With WC, we obtain for CdCaF₄ (space group P4/mmm) a mixing enthalpy with respect to Fm3̄m CaF₂ and Fm3̄m CdF₂ of 2.265 meV atom⁻¹.